Relaxed structures from a DFT study of the reaction NH2* + aniline → NHPh* + NH3 (surface group's replacement) on β-Si3N4(0001) with 6.0 NH2 and 6.0 NH per nm²

They can include metastable forms, forms that only their symmetry keeps from distorting, and reference structures, such as a clean host or a free molecule. Many lattices were held, and may come from another functional. Learned potentials proposed many of the starting structures, and made any amorphous part.

A slab (6 C, 52 H, 70 N and 45 Si atoms), relaxed in r2SCAN+rVV10 with the first 60 atoms held:
173
Lattice="13.1581 0 0 -6.5791 11.3953 0 0 0 27.5" pbc="T T F"
H 10.907 0.976 6
H 6.859 1.361 6
H 1.971 1.461 6
H 4.328 4.775 6
H 0.28 5.159 6
H 8.55 5.26 6
H -2.251 8.573 6
H 6.859 8.958 6
H 1.971 9.058 6
H 4.546 1.866 6.36
H -0.657 2.727 6.36
H 9.269 3.005 6.359
H -2.033 5.664 6.36
H 5.922 6.525 6.36
H 2.689 6.803 6.359
H 4.546 9.463 6.36
H -0.657 10.323 6.36
H -3.89 10.602 6.359
N 8.772 0 7.197
Si 10.487 0.212 7.197
Si 7.731 1.379 7.197
Si 1.52 2.207 7.197
N -0.203 2.392 7.197
N 4.609 2.426 7.197
N 8.752 2.779 7.197
N 2.193 3.798 7.197
Si 3.908 4.011 7.197
Si 1.152 5.177 7.197
Si 8.099 6.006 7.197
N -1.97 6.225 7.197
N 6.376 6.191 7.197
N 2.173 6.577 7.197
N -4.386 7.597 7.197
Si -2.672 7.809 7.197
Si 7.731 8.975 7.197
Si 1.52 9.804 7.197
N -0.203 9.989 7.197
N 4.609 10.023 7.197
N -4.406 10.375 7.197
N 4.386 0 8.649
N 10.985 1.02 8.649
N 1.97 1.372 8.649
N 6.783 1.406 8.649
Si 5.059 1.591 8.649
Si -1.152 2.42 8.649
Si 9.251 3.586 8.649
N -2.193 3.799 8.649
N 4.406 4.818 8.649
N 0.203 5.205 8.649
N 8.549 5.171 8.649
Si -1.52 5.389 8.649
Si 5.427 6.218 8.649
Si 2.672 7.384 8.649
N 4.386 7.597 8.649
N -2.173 8.617 8.649
N 1.97 8.969 8.649
N 6.782 9.003 8.649
Si 5.059 9.188 8.649
Si -1.152 10.017 8.649
Si -3.908 11.183 8.649
N 8.771 0 10.125
Si 10.489 0.204 10.101
Si 7.737 1.39 10.106
Si 1.505 2.208 10.102
N -0.22 2.392 10.095
N 4.62 2.411 10.097
N 8.758 2.793 10.093
N 2.193 3.799 10.13
Si 3.914 3.996 10.101
Si 1.159 5.189 10.102
Si 8.085 6.007 10.101
N -1.962 6.211 10.094
N 6.359 6.19 10.094
N 2.182 6.592 10.096
N -4.386 7.596 10.122
Si -2.666 7.795 10.098
Si 7.742 8.985 10.097
Si 1.508 9.806 10.1
N -0.218 9.987 10.095
N 4.615 10.012 10.093
N -4.399 10.39 10.093
N -2.179 8.601 11.55
N 6.796 9.004 11.548
Si 5.08 9.184 11.544
N 10.981 1.009 11.552
N 1.953 1.377 11.554
N 6.8 1.414 11.563
Si 5.083 1.584 11.56
Si -1.166 2.409 11.557
Si 9.244 3.603 11.554
N -2.194 3.801 11.648
N 4.409 4.801 11.554
N 0.215 5.221 11.556
N 8.531 5.177 11.553
Si -1.506 5.388 11.558
Si 5.416 6.204 11.555
Si 2.668 7.403 11.556
N 1.959 8.977 11.554
Si -1.165 9.999 11.552
Si -3.912 11.199 11.555
N 4.388 7.598 11.653
N -2.191 11.392 11.653
N -0.16 2.411 12.94
N 4.561 2.449 12.941
N 8.738 2.736 12.931
N 6.419 6.208 12.939
N -2.016 6.259 12.939
N 2.183 6.52 12.943
N -0.151 9.982 12.931
N 4.596 10.077 12.919
N -4.414 10.325 12.936
Si 10.478 0.239 13.023
Si 7.727 1.367 13.043
Si 1.535 2.207 13.018
Si 3.897 4.021 13.015
Si 1.142 5.159 13.018
Si 8.114 6 13.021
Si -2.691 7.828 13.015
Si 7.723 8.958 13.009
Si 1.545 9.815 13.02
N 8.778 0.001 13.166
N 2.191 3.798 13.176
N 8.762 7.593 13.169
H 4.116 1.818 13.61
H 9.462 2.746 13.648
H -0.501 3.084 13.628
H -2.433 5.626 13.624
H 2.967 6.421 13.593
H 6.064 6.866 13.633
H -3.652 10.265 13.614
H 4.486 9.458 13.711
H -0.577 10.503 13.69
N 10.909 1.101 14.443
N 2.114 1.38 14.42
N 4.329 4.932 14.422
N 0.14 5.089 14.423
N 8.675 5.179 14.432
H 1.841 7.987 14.426
N -2.284 8.753 14.412
N 6.731 8.917 14.437
N 6.852 1.429 14.518
H 6.038 2.029 14.537
N 1.93 8.997 14.502
H 1.827 0.421 14.56
H 11.868 1.34 14.64
H 8.329 4.247 14.617
H 5.314 5.107 14.57
H -0.536 5.831 14.553
H -1.305 8.894 14.617
H 6.253 9.779 14.668
H 2.826 9.215 14.92
H 6.687 0.583 15.047
H 7.239 8.583 15.248
H 10.343 0.966 15.267
H 2.086 1.911 15.28
H 3.889 4.604 15.273
H 0.638 4.891 15.282
H 8.701 5.74 15.273
H -2.754 8.452 15.258
H 0.816 9.735 16.028
H 0.238 7.463 16.152
N 0.057 10.051 16.638
C -0.505 7.714 16.904
H -1.17 5.694 17.144
H 0.252 10.881 17.177
C -0.661 9.058 17.281
C -1.298 6.725 17.465
C -1.613 9.366 18.263
C -2.252 7.038 18.429
H -1.75 10.402 18.565
C -2.393 8.366 18.827
H -2.868 6.261 18.87
H -3.124 8.629 19.586

A slab (6 C, 52 H, 70 N and 45 Si atoms), relaxed in r2SCAN+rVV10 with the first 60 atoms held:
173
Lattice="13.1581 0 0 -6.5791 11.3953 0 0 0 27.5" pbc="T T F"
H 10.907 0.976 6
H 6.859 1.361 6
H 1.971 1.461 6
H 4.328 4.775 6
H 0.28 5.159 6
H 8.55 5.26 6
H -2.251 8.573 6
H 6.859 8.958 6
H 1.971 9.058 6
H 4.546 1.866 6.36
H -0.657 2.727 6.36
H 9.269 3.005 6.359
H -2.033 5.664 6.36
H 5.922 6.525 6.36
H 2.689 6.803 6.359
H 4.546 9.463 6.36
H -0.657 10.323 6.36
H -3.89 10.602 6.359
N 8.772 0 7.197
Si 10.487 0.212 7.197
Si 7.731 1.379 7.197
Si 1.52 2.207 7.197
N -0.203 2.392 7.197
N 4.609 2.426 7.197
N 8.752 2.779 7.197
N 2.193 3.798 7.197
Si 3.908 4.011 7.197
Si 1.152 5.177 7.197
Si 8.099 6.006 7.197
N -1.97 6.225 7.197
N 6.376 6.191 7.197
N 2.173 6.577 7.197
N -4.386 7.597 7.197
Si -2.672 7.809 7.197
Si 7.731 8.975 7.197
Si 1.52 9.804 7.197
N -0.203 9.989 7.197
N 4.609 10.023 7.197
N -4.406 10.375 7.197
N 4.386 0 8.649
N 10.985 1.02 8.649
N 1.97 1.372 8.649
N 6.783 1.406 8.649
Si 5.059 1.591 8.649
Si -1.152 2.42 8.649
Si 9.251 3.586 8.649
N -2.193 3.799 8.649
N 4.406 4.818 8.649
N 0.203 5.205 8.649
N 8.549 5.171 8.649
Si -1.52 5.389 8.649
Si 5.427 6.218 8.649
Si 2.672 7.384 8.649
N 4.386 7.597 8.649
N -2.173 8.617 8.649
N 1.97 8.969 8.649
N 6.782 9.003 8.649
Si 5.059 9.188 8.649
Si -1.152 10.017 8.649
Si -3.908 11.183 8.649
Si 10.481 0.211 10.097
Si 7.741 1.377 10.1
Si 1.508 2.207 10.099
N -0.215 2.396 10.091
N 4.623 2.407 10.101
N 8.754 2.79 10.088
N 2.195 3.798 10.129
Si 3.916 3.993 10.099
Si 1.161 5.19 10.096
Si 8.08 6.005 10.097
N -1.963 6.213 10.092
N 6.353 6.194 10.1
N 2.177 6.599 10.099
N 8.771 7.588 10.112
Si -2.671 7.794 10.093
Si 7.745 8.977 10.092
Si 1.515 9.79 10.149
N -0.215 9.974 10.094
N 4.618 10.017 10.093
N -4.396 10.383 10.092
N 2.192 11.387 10.119
N 10.947 1.053 11.529
N 1.962 1.367 11.547
Si -1.167 2.417 11.545
Si 9.249 3.599 11.541
N 0.207 5.209 11.541
N 8.529 5.173 11.547
N -2.198 8.596 11.548
N 6.806 8.969 11.544
Si 5.094 9.197 11.537
Si -1.151 9.972 11.546
Si -3.899 11.191 11.549
N 6.808 1.397 11.558
Si 5.093 1.571 11.559
N -2.193 3.811 11.65
N 4.403 4.803 11.552
Si -1.507 5.394 11.551
Si 5.402 6.211 11.557
Si 2.631 7.422 11.565
N 1.952 8.999 11.638
N 4.372 7.61 11.692
N -2.177 11.376 11.659
N -0.161 2.399 12.93
N 4.567 2.446 12.933
N 8.742 2.738 12.921
N 6.413 6.197 12.941
N -2.003 6.261 12.945
N 2.155 6.496 12.94
N -0.16 9.894 12.932
N 4.726 10.163 12.884
N -4.415 10.324 12.933
Si 10.499 0.259 13.008
Si 7.748 1.354 13.028
Si 1.536 2.19 13.008
Si 3.891 4.009 13.003
Si 1.127 5.13 12.999
Si 8.111 5.989 13.011
Si -2.692 7.823 13.015
Si 7.738 8.949 12.999
N 2.19 3.781 13.163
N 8.761 7.576 13.157
N 2.229 11.394 13.151
Si 1.53 9.814 13.265
H 4.151 1.819 13.624
H -0.471 3.107 13.601
H -2.431 5.622 13.617
H 2.945 6.336 13.569
H -3.658 10.276 13.617
H 9.433 2.816 13.659
H 6.033 6.807 13.659
H 3.61 8.31 13.683
H 5.095 9.767 13.738
H -0.668 10.269 13.723
N 2.863 8.742 14.228
N 2.111 1.374 14.42
N 4.315 4.925 14.417
N 0.111 4.994 14.393
N 8.661 5.171 14.43
N -2.334 8.732 14.444
N 10.973 0.959 14.503
N 6.876 1.516 14.504
H 6.173 2.247 14.454
H -0.581 5.718 14.533
N 6.776 8.959 14.465
H 1.819 0.418 14.563
H 11.859 1.433 14.591
H 8.285 4.254 14.634
H 5.304 5.069 14.577
H 2.384 8.028 14.776
H -1.384 8.749 14.791
H 6.449 0.685 14.896
H 3.27 9.406 14.883
H 6.622 9.875 14.874
H 0.417 7.532 15.015
H 10.273 1.301 15.143
H 0.626 4.818 15.246
H 7.161 8.359 15.185
H -2.944 8.483 15.215
N 1.065 10.121 15.16
H 2.046 1.913 15.274
H 3.864 4.589 15.259
H 8.706 5.741 15.264
H 1.408 11.02 15.478
C 0.384 7.956 16.017
C 0.708 9.32 16.203
H -0.28 6.121 16.906
C -0.016 7.16 17.087
C 0.635 9.816 17.529
H 0.886 10.86 17.706
C -0.096 7.67 18.376
C 0.242 9.01 18.58
H -0.409 7.044 19.203
H 0.194 9.432 19.58

A slab (6 C, 52 H, 70 N and 45 Si atoms), relaxed in r2SCAN+rVV10 with the first 60 atoms held:
173
Lattice="13.1581 0 0 -6.5791 11.3953 0 0 0 27.5" pbc="T T F"
H 10.907 0.976 6
H 6.859 1.361 6
H 1.971 1.461 6
H 4.328 4.775 6
H 0.28 5.159 6
H 8.55 5.26 6
H -2.251 8.573 6
H 6.859 8.958 6
H 1.971 9.058 6
H 4.546 1.866 6.36
H -0.657 2.727 6.36
H 9.269 3.005 6.359
H -2.033 5.664 6.36
H 5.922 6.525 6.36
H 2.689 6.803 6.359
H 4.546 9.463 6.36
H -0.657 10.323 6.36
H -3.89 10.602 6.359
N 8.772 0 7.197
Si 10.487 0.212 7.197
Si 7.731 1.379 7.197
Si 1.52 2.207 7.197
N -0.203 2.392 7.197
N 4.609 2.426 7.197
N 8.752 2.779 7.197
N 2.193 3.798 7.197
Si 3.908 4.011 7.197
Si 1.152 5.177 7.197
Si 8.099 6.006 7.197
N -1.97 6.225 7.197
N 6.376 6.191 7.197
N 2.173 6.577 7.197
N -4.386 7.597 7.197
Si -2.672 7.809 7.197
Si 7.731 8.975 7.197
Si 1.52 9.804 7.197
N -0.203 9.989 7.197
N 4.609 10.023 7.197
N -4.406 10.375 7.197
N 4.386 0 8.649
N 10.985 1.02 8.649
N 1.97 1.372 8.649
N 6.783 1.406 8.649
Si 5.059 1.591 8.649
Si -1.152 2.42 8.649
Si 9.251 3.586 8.649
N -2.193 3.799 8.649
N 4.406 4.818 8.649
N 0.203 5.205 8.649
N 8.549 5.171 8.649
Si -1.52 5.389 8.649
Si 5.427 6.218 8.649
Si 2.672 7.384 8.649
N 4.386 7.597 8.649
N -2.173 8.617 8.649
N 1.97 8.969 8.649
N 6.782 9.003 8.649
Si 5.059 9.188 8.649
Si -1.152 10.017 8.649
Si -3.908 11.183 8.649
N 8.772 0 10.118
Si 10.49 0.203 10.097
Si 7.74 1.39 10.099
Si 1.508 2.21 10.098
N -0.217 2.392 10.091
N 4.618 2.413 10.095
N 8.762 2.792 10.095
N 2.192 3.8 10.124
Si 3.912 3.997 10.1
Si 1.157 5.188 10.1
Si 8.083 6.007 10.099
N -1.963 6.211 10.096
N 6.357 6.193 10.098
N 2.173 6.596 10.103
N -4.385 7.596 10.125
Si -2.665 7.797 10.098
Si 7.739 8.984 10.095
Si 1.511 9.805 10.106
N -0.215 9.984 10.099
N 4.61 10.008 10.096
N -4.396 10.385 10.089
N 10.99 1.008 11.544
N 1.972 1.376 11.541
N 0.208 5.199 11.548
N -2.17 8.603 11.549
N 6.784 9 11.543
Si 5.066 9.176 11.55
Si -3.9 11.199 11.543
N 6.798 1.42 11.55
Si 5.081 1.59 11.558
Si -1.156 2.409 11.555
Si 9.247 3.602 11.557
N 4.403 4.803 11.553
N 8.531 5.174 11.551
Si -1.507 5.389 11.561
Si 5.405 6.205 11.556
Si 2.645 7.395 11.578
N 1.962 8.984 11.573
Si -1.154 9.999 11.564
N -2.192 3.8 11.659
N 4.371 7.592 11.667
N -2.18 11.393 11.653
N -0.149 2.381 12.932
N 4.586 2.461 12.942
N 8.74 2.744 12.945
N 6.412 6.201 12.939
N 4.592 10.066 12.934
N -4.413 10.33 12.915
Si 10.485 0.239 13.006
Si 7.726 1.37 13.011
Si 1.549 2.192 13.008
Si 3.901 4.028 13.019
Si 1.132 5.125 13.012
Si 8.107 6.003 13.01
N -2.011 6.268 12.952
N 2.102 6.532 12.952
Si -2.702 7.84 13.008
Si 7.729 8.966 12.987
Si 1.538 9.826 13.03
N -0.158 9.982 12.968
N 8.784 0.018 13.114
N 8.755 7.591 13.147
N 2.202 3.783 13.159
H 4.166 1.829 13.626
H 9.5 2.692 13.626
H -0.461 3.076 13.616
H -2.481 5.636 13.605
H 6.056 6.847 13.64
H -3.654 10.256 13.597
H -0.495 10.677 13.639
H 2.756 6.623 13.726
H 4.453 9.45 13.727
N 10.904 1.121 14.427
N 6.743 1.25 14.423
N 2.124 1.371 14.416
N 0.1 4.918 14.385
N 4.325 4.923 14.441
N 8.683 5.191 14.423
N -2.374 8.812 14.395
N 6.791 8.943 14.45
H -0.644 5.591 14.496
H 0.051 7.449 14.538
H 1.828 0.414 14.552
H 11.877 1.344 14.585
H 6.07 1.977 14.618
H 8.38 4.238 14.571
H 5.313 5.072 14.603
H -1.414 9.045 14.605
N 2.063 9.157 14.564
H 6.247 9.777 14.637
H 2.894 9.624 14.91
H -2.825 8.475 15.237
H 7.396 8.761 15.244
H 10.434 0.84 15.277
H 7.202 0.914 15.259
H 2.053 1.908 15.27
H 3.874 4.573 15.277
H 0.6 4.811 15.258
H 8.627 5.736 15.274
C 0.281 7.814 15.53
H 5.279 8.011 15.663
C 1.322 8.733 15.66
H 3.757 7.526 16.024
N 4.458 8.235 16.221
H -1.235 6.661 16.51
C -0.428 7.379 16.643
C 1.623 9.21 16.951
H 2.431 9.927 17.068
H 4.705 8.134 17.199
C -0.119 7.843 17.916
C 0.916 8.766 18.057
H -0.672 7.496 18.782
H 1.171 9.153 19.039

A slab (6 C, 52 H, 70 N and 45 Si atoms), relaxed in r2SCAN+rVV10 with the first 60 atoms held:
173
Lattice="13.1581 0 0 -6.5791 11.3953 0 0 0 27.5" pbc="T T F"
H 10.907 0.976 6
H 6.859 1.361 6
H 1.971 1.461 6
H 4.328 4.775 6
H 0.28 5.159 6
H 8.55 5.26 6
H -2.251 8.573 6
H 6.859 8.958 6
H 1.971 9.058 6
H 4.546 1.866 6.36
H -0.657 2.727 6.36
H 9.269 3.005 6.359
H -2.033 5.664 6.36
H 5.922 6.525 6.36
H 2.689 6.803 6.359
H 4.546 9.463 6.36
H -0.657 10.323 6.36
H -3.89 10.602 6.359
N 8.772 0 7.197
Si 10.487 0.212 7.197
Si 7.731 1.379 7.197
Si 1.52 2.207 7.197
N -0.203 2.392 7.197
N 4.609 2.426 7.197
N 8.752 2.779 7.197
N 2.193 3.798 7.197
Si 3.908 4.011 7.197
Si 1.152 5.177 7.197
Si 8.099 6.006 7.197
N -1.97 6.225 7.197
N 6.376 6.191 7.197
N 2.173 6.577 7.197
N -4.386 7.597 7.197
Si -2.672 7.809 7.197
Si 7.731 8.975 7.197
Si 1.52 9.804 7.197
N -0.203 9.989 7.197
N 4.609 10.023 7.197
N -4.406 10.375 7.197
N 4.386 0 8.649
N 10.985 1.02 8.649
N 1.97 1.372 8.649
N 6.783 1.406 8.649
Si 5.059 1.591 8.649
Si -1.152 2.42 8.649
Si 9.251 3.586 8.649
N -2.193 3.799 8.649
N 4.406 4.818 8.649
N 0.203 5.205 8.649
N 8.549 5.171 8.649
Si -1.52 5.389 8.649
Si 5.427 6.218 8.649
Si 2.672 7.384 8.649
N 4.386 7.597 8.649
N -2.173 8.617 8.649
N 1.97 8.969 8.649
N 6.782 9.003 8.649
Si 5.059 9.188 8.649
Si -1.152 10.017 8.649
Si -3.908 11.183 8.649
N 8.772 0 10.118
Si 10.49 0.203 10.097
Si 7.74 1.389 10.099
Si 1.509 2.21 10.098
N -0.216 2.393 10.091
N 4.618 2.413 10.095
N 8.762 2.792 10.095
N 2.193 3.8 10.123
Si 3.912 3.997 10.1
Si 1.157 5.188 10.1
Si 8.083 6.007 10.099
N -1.963 6.211 10.096
N 6.357 6.193 10.097
N 2.174 6.596 10.103
N -4.385 7.596 10.124
Si -2.665 7.797 10.098
Si 7.739 8.984 10.095
Si 1.511 9.805 10.107
N -0.215 9.984 10.099
N 4.609 10.008 10.096
N -4.396 10.385 10.089
N 10.99 1.01 11.543
N 1.972 1.376 11.541
N 6.797 1.42 11.55
N 0.209 5.199 11.548
N -2.17 8.603 11.549
N 6.784 8.999 11.541
Si 5.065 9.176 11.55
Si -3.901 11.198 11.545
Si 5.08 1.589 11.558
Si -1.154 2.409 11.555
Si 9.248 3.602 11.556
N 4.404 4.803 11.552
N 8.533 5.175 11.551
Si -1.506 5.39 11.561
Si 5.405 6.205 11.556
Si 2.645 7.395 11.579
N 1.961 8.984 11.576
Si -1.154 9.999 11.564
N -2.191 3.8 11.658
N 4.371 7.592 11.667
N -2.181 11.392 11.653
N -0.147 2.382 12.931
N 4.586 2.46 12.942
N 8.74 2.745 12.945
N 6.412 6.2 12.938
N 4.59 10.069 12.931
N -4.418 10.329 12.916
Si 10.485 0.242 13.005
Si 7.725 1.372 13.012
Si 1.55 2.193 13.008
Si 3.903 4.028 13.019
Si 1.133 5.124 13.012
Si 8.107 6.002 13.009
N -2.011 6.268 12.952
N 2.101 6.534 12.955
Si -2.703 7.839 13.008
Si 7.726 8.963 12.988
Si 1.537 9.829 13.031
N -0.159 9.983 12.968
N 8.785 0.02 13.113
N 8.755 7.59 13.147
N 2.205 3.784 13.158
H 4.168 1.829 13.627
H 9.498 2.693 13.627
H -0.459 3.077 13.616
H -2.485 5.636 13.604
H 6.056 6.845 13.639
H -3.658 10.256 13.599
H -0.497 10.676 13.639
H 2.75 6.63 13.733
H 4.45 9.458 13.729
N 10.905 1.122 14.428
N 6.743 1.251 14.423
N 2.128 1.372 14.415
N 0.099 4.915 14.383
N 4.332 4.921 14.439
N 8.683 5.192 14.424
N -2.372 8.812 14.394
N 6.776 8.929 14.442
H -0.65 5.582 14.489
H 0.086 7.423 14.531
H 1.828 0.417 14.556
H 11.88 1.344 14.579
H 6.072 1.979 14.622
H 8.382 4.238 14.573
H 5.32 5.064 14.603
H -1.411 9.04 14.603
N 2.056 9.173 14.577
H 6.245 9.768 14.646
H 2.865 9.671 14.932
H -2.826 8.479 15.236
H 7.362 8.704 15.24
H 10.453 0.814 15.279
H 7.206 0.917 15.258
H 2.065 1.911 15.269
H 3.874 4.584 15.276
H 0.597 4.813 15.259
H 8.628 5.736 15.276
C 0.283 7.805 15.523
H 5.135 8.1 15.653
C 1.295 8.754 15.663
N 4.485 8.504 16.323
H 3.709 7.858 16.431
H -1.227 6.627 16.482
C -0.443 7.368 16.624
C 1.544 9.265 16.953
H 2.324 10.01 17.08
H 4.963 8.535 17.218
C -0.18 7.86 17.897
C 0.821 8.818 18.048
H -0.746 7.511 18.754
H 1.036 9.229 19.03

A slab (6 C, 52 H, 70 N and 45 Si atoms), relaxed in r2SCAN+rVV10 with the first 60 atoms held:
173
Lattice="13.1581 0 0 -6.5791 11.3953 0 0 0 27.5" pbc="T T F"
H 10.907 0.976 6
H 6.859 1.361 6
H 1.971 1.461 6
H 4.328 4.775 6
H 0.28 5.159 6
H 8.55 5.26 6
H -2.251 8.573 6
H 6.859 8.958 6
H 1.971 9.058 6
H 4.546 1.866 6.36
H -0.657 2.727 6.36
H 9.269 3.005 6.359
H -2.033 5.664 6.36
H 5.922 6.525 6.36
H 2.689 6.803 6.359
H 4.546 9.463 6.36
H -0.657 10.323 6.36
H -3.89 10.602 6.359
N 8.772 0 7.197
Si 10.487 0.212 7.197
Si 7.731 1.379 7.197
Si 1.52 2.207 7.197
N -0.203 2.392 7.197
N 4.609 2.426 7.197
N 8.752 2.779 7.197
N 2.193 3.798 7.197
Si 3.908 4.011 7.197
Si 1.152 5.177 7.197
Si 8.099 6.006 7.197
N -1.97 6.225 7.197
N 6.376 6.191 7.197
N 2.173 6.577 7.197
N -4.386 7.597 7.197
Si -2.672 7.809 7.197
Si 7.731 8.975 7.197
Si 1.52 9.804 7.197
N -0.203 9.989 7.197
N 4.609 10.023 7.197
N -4.406 10.375 7.197
N 4.386 0 8.649
N 10.985 1.02 8.649
N 1.97 1.372 8.649
N 6.783 1.406 8.649
Si 5.059 1.591 8.649
Si -1.152 2.42 8.649
Si 9.251 3.586 8.649
N -2.193 3.799 8.649
N 4.406 4.818 8.649
N 0.203 5.205 8.649
N 8.549 5.171 8.649
Si -1.52 5.389 8.649
Si 5.427 6.218 8.649
Si 2.672 7.384 8.649
N 4.386 7.597 8.649
N -2.173 8.617 8.649
N 1.97 8.969 8.649
N 6.782 9.003 8.649
Si 5.059 9.188 8.649
Si -1.152 10.017 8.649
Si -3.908 11.183 8.649
N 8.772 0 10.134
Si 10.492 0.202 10.102
Si 7.737 1.39 10.103
Si 1.506 2.208 10.102
N -0.219 2.389 10.094
N 4.619 2.413 10.095
N 8.759 2.791 10.093
N 2.193 3.799 10.13
Si 3.914 3.998 10.101
Si 1.16 5.191 10.102
Si 8.084 6.006 10.101
N -1.962 6.21 10.091
N 6.359 6.19 10.095
N 2.181 6.594 10.097
N 8.772 7.595 10.125
Si -2.666 7.795 10.097
Si 7.741 8.986 10.1
Si 1.506 9.804 10.106
N -0.218 9.99 10.092
N 4.616 10.01 10.094
N -4.4 10.39 10.094
N -2.171 8.598 11.545
Si 5.08 9.182 11.548
Si -1.168 10.002 11.549
N 4.384 0 11.645
N 10.992 0.999 11.557
N 1.951 1.377 11.557
N 6.794 1.421 11.561
Si 5.073 1.586 11.556
Si -1.162 2.406 11.556
Si 9.25 3.604 11.552
N -2.19 3.797 11.64
N 4.412 4.8 11.556
N 0.217 5.221 11.556
N 8.528 5.172 11.554
Si -1.503 5.384 11.552
Si 5.416 6.205 11.557
Si 2.666 7.406 11.56
N 1.951 8.978 11.567
N 6.797 9.014 11.554
Si -3.914 11.199 11.556
N 4.387 7.598 11.652
N -0.161 2.42 12.941
N 4.556 2.447 12.941
N 8.769 2.722 12.932
N -2.019 6.248 12.928
N 6.422 6.216 12.938
N 2.184 6.523 12.945
N -0.158 10.02 12.922
N 4.577 10.057 12.93
N -4.404 10.326 12.94
Si 10.48 0.23 13.023
Si 7.732 1.366 13.016
Si 1.534 2.21 13.02
Si 3.894 4.023 13.017
Si 1.141 5.165 13.021
Si 8.118 6.007 13.018
Si -2.684 7.82 13.008
Si 7.727 8.962 13.017
Si 1.529 9.814 13.038
N 8.778 0.002 13.189
N 2.19 3.801 13.181
N 8.769 7.596 13.164
H 4.111 1.816 13.611
H 9.528 2.684 13.613
H -0.499 3.103 13.621
H -2.431 5.619 13.618
H 2.965 6.428 13.597
H 6.083 6.891 13.625
H -3.639 10.263 13.616
H 4.308 9.411 13.664
H -0.543 10.617 13.65
N 10.92 1.115 14.436
N 2.106 1.384 14.426
N 4.335 4.935 14.418
N 0.137 5.101 14.425
N 8.684 5.183 14.424
N -2.25 8.723 14.394
N 6.739 8.905 14.441
N 6.748 1.373 14.453
H 6.055 2.116 14.455
H 5.317 5.14 14.549
H 1.871 7.991 14.501
N 1.896 9.003 14.518
H 1.831 0.419 14.557
H 11.894 1.337 14.587
H 8.373 4.234 14.579
H -0.53 5.852 14.55
H -1.275 8.908 14.579
H 6.168 9.723 14.61
H 2.654 9.345 15.091
H -2.747 8.509 15.249
H 10.449 0.848 15.289
H 7.333 1.455 15.281
H 2.033 1.913 15.286
H 3.903 4.624 15.278
H 0.633 4.906 15.285
H 8.675 5.728 15.276
H 7.28 8.684 15.272
H -0.345 11.185 15.807
H 0.367 9.726 16.215
H 4.02 0.384 16.377
N -0.289 10.444 16.503
C -2.641 10.825 16.889
C -1.499 10.017 17.008
H -4.742 11.021 17.237
C -3.87 10.384 17.355
C -1.627 8.771 17.64
H -0.753 8.131 17.738
C -3.998 9.135 17.962
C -2.863 8.339 18.104
H -4.959 8.795 18.334
H -2.939 7.366 18.579
